Calculated properties

crystal; system; method; remark; isotropic ⁹¹Zr hyperfine coupling a [MHz]
m-ZrO2; C at an interstitial site, charge +1, spin 1/2, about C1 symmetry, nucleus: Zr with 7 O at 2.04 to 2.26 Å, 3.02 Å from the atom with the most spin; PBEsol on HSE06 geometries; "this charge is never the stable one; the isotropic part is numerically unsure by about 3 MHz; the isotropic part lacks core polarization"; -20.9